{"formula": "ZB gallium arsenide", "case": "Ba_Ga defect", "xc": "r2SCAN", "number of unpaired electrons per defect of charge +1": 0.0, "number of unpaired electrons per defect of charge 0": 1, "number of unpaired electrons per defect of charge -1": 0.0, "on-site magnetic moment of Ba in the 0 charge state, integrated over the PAW sphere [μB]": 0.03}